Calculated properties

Task: estimate the LDA result for Zn2OS [I-42d].
Answer: mean electron mass 0.15 electron masses

Q: What does optB86b-vdW give for ordered In<sub>0.5</sub>Ga<sub>0.5</sub>I<sub>3</sub> [No. 5]?
A: The mean electron mass is 0.91 electron masses.